Simulation summary

cubic perovskite BaTiO<sub>3</sub>, -1% (001) biaxial strain
functional: PET-OMat-S (machine-learned potential)
strain energy: 2.559 meV/atom
half-trace of the in-plane stress tensor (compression negative): -3.187 GPa